DFT results

Q: What does HISS give for a neutral Cl vacancy (site 2 of 2) in Cs2IrFCl5 [I4mm] (36-atom cell)?
A: The net spin moment of the cell is 3 μB and the largest spin moment on one atom is 0.636 μB.

Task: estimate the PBEsol result for a neutral Si-on-Al antisite (SiAl) in Al₂Si₂O₇ [P2₁/c] (44-atom cell).
Answer: net spin moment of the cell 1 μB and largest spin moment on one atom 0.182 μB

Q: What does r2SCAN give for a Ti dopant on a Cu site (TiCu) in stannite copper zinc tin sulfide (1 in 8) (remark: doubtful: the moment doesn't fit the electron count, so bands are partly filled on this k-mesh)?
A: The net spin moment of the cell is 1.626 μB and the largest spin moment on one atom is 1.238 μB.

Task: estimate the AM05 result for a Se dopant on a Br site (SeBr) (next to 2 Tl) in Cs₂Tl₃Br₅ [C2/m] (1 in 15).
Answer: net spin moment of the cell 0.999 μB and largest spin moment on one atom 0.290 μB

Q: What does PBEsol give for a neutral Si interstitial (Siᵢ) in SnSi₅Ge₆ [P2] (24-atom cell) (remark: doubtful)?
A: The net spin moment of the cell is 0.059 μB.

Task: estimate the HSE06 result for Bi substituting for Se (next to 4 Zn) in HgZn3Se2Te2 [P3m1] (1 in 8) (remark: doubtful).
Answer: net spin moment of the cell 0.000 μB and largest spin moment on one atom 0.074 μB

Q: What does SCAN+rVV10 give for a Ni dopant on a Co site (NiCo) in CoPtF₆ [R-3] (1 in 4)?
A: The net spin moment of the cell is 11 μB and the largest spin moment on one atom is 2.741 μB.

Task: estimate the TM result for a neutral vacant O site (VO) in caesium auride oxide (Cs₃AuO) [P6₃/mmc] (30-atom cell) (remark: doubtful).
Answer: net spin moment of the cell 0.159 μB and largest spin moment on one atom 0.002 μB

Task: estimate the PBEsol result for a Fe dopant on a Mg site (FeMg) in pseudobrookite-type magnesium dititanate (1 in 6).
Answer: net spin moment of the cell 4 μB and largest spin moment on one atom 3.448 μB

Q: What does r²SCAN+D3(BJ)-ATM give for a Cl dopant on a S site (ClS) (site 4 of 5) in ordered W₀.₇₅Mo₀.₂₅S₁.₂₅Te₀.₇₅ [Pm] (1 in 10) (remark: doubtful)?
A: The net spin moment of the cell is 0.385 μB and the largest spin moment on one atom is 0.124 μB.

Task: estimate the LDA+U result for Re substituting for Sn in LiNbO3-type ZnSnO3 [R3c] (1 in 8).
Answer: net spin moment of the cell 2.926 μB and largest spin moment on one atom 2.208 μB

Task: estimate the mTASK result for a Re dopant on a Ta site (ReTa) in double perovskite strontium aluminum tantalate [Fm-3m] (1 in 4).
Answer: net spin moment of the cell 2.01 μB and largest spin moment on one atom 1.798 μB

Task: estimate the HSEsol result for a Gd dopant on a La site (GdLa) in rhombohedral LaCuO₃ (1 in 8).
Answer: net spin moment of the cell 2.75 μB and largest spin moment on one atom 6.955 μB

Q: What does r²SCAN+D3(BJ) give for a S dopant on a P site (SP) (site 2 of 3) in Al₇P₃AsSb₃ [R3m] (1 in 9) (remark: doubtful)?
A: The net spin moment of the cell is 0.231 μB and the largest spin moment on one atom is 0.011 μB.

Task: estimate the LDA result for a neutral Ni-on-Pt antisite in Ca3Pt2Ni7 [R-3m] (36-atom cell) (remark: doubtful).
Answer: net spin moment of the cell 1.145 μB

Task: estimate the LDA result for a neutral vacant Sc site (VSc) in ScMnAlS₄ [Imma] (28-atom cell) (remark: doubtful).
Answer: net spin moment of the cell 0.008 μB and largest spin moment on one atom 3.878 μB

Task: estimate the TASK result for a neutral interstitial Cu atom (Cuᵢ) in vacancy-ordered double perovskite potassium hexachlorotitanate(IV) (36-atom cell).
Answer: net spin moment of the cell 1 μB and largest spin moment on one atom 0.309 μB

Task: estimate the r2SCAN result for an In dopant on a Nb site (InNb) (3-fold site) in hexagonal perovskite Ba₅Nb₄O₁₅ (1 in 4).
Answer: net spin moment of the cell 2 μB and largest spin moment on one atom 0.645 μB

Task: estimate the EV93 result for an Al dopant on a Ta site (AlTa) in tantalum(V) oxide (Ta₂O₅) [Pmmn] (6.25% Al) (remark: doubtful: the moment doesn't fit the electron count, so bands are partly filled on this k-mesh).
Answer: net spin moment of the cell 1.139 μB and largest spin moment on one atom 0.760 μB

Task: estimate the vdW-DF2 result for a Cs dopant on a Ba site (CsBa) (site 2 of 2) in Ba₃W₂O₉ [R-3m] (1 in 6).
Answer: net spin moment of the cell 1 μB and largest spin moment on one atom 0.131 μB

Q: What does r2SCAN give for a neutral Mg-on-Si antisite (MgSi) in antifluorite dimagnesium silicide (48-atom cell) (remark: doubtful: the moment doesn't fit the electron count, so bands are partly filled on this k-mesh)?
A: The net spin moment of the cell is 0.888 μB and the largest spin moment on one atom is 0.038 μB.

Task: estimate the LDA result for a Br dopant on a Se site (BrSe) (site 2 of 5) in ordered Ga₀.₈₇₅Al₀.₁₂₅Te₀.₃₇₅Se₀.₆₂₅ [P3m1] (1 in 15) (remark: doubtful).
Answer: net spin moment of the cell 0.000 μB and largest spin moment on one atom 0.000 μB

Q: What does r²SCAN+D3(BJ) give for a neutral H vacancy (site 1 of 2) in CaP2O4H4 [C2/c] (66-atom cell)?
A: The net spin moment of the cell is 1 μB and the largest spin moment on one atom is 0.125 μB.

Q: What does r2SCAN give for a N dopant on an O site (NO) (site 1 of 4) in monazite-type lanthanum chromate(V) (1 in 16)?
A: The net spin moment of the cell is 3 μB and the largest spin moment on one atom is 0.808 μB.